Calculated properties

BEEF-vdW gives SrRuFeGe2 (F222) a V/N of 19.1 A^3/atom. DFT (PBEsol) gives rhombohedral Pb4SnS4Se (R3m) a V/N of 25.8 A^3/atom.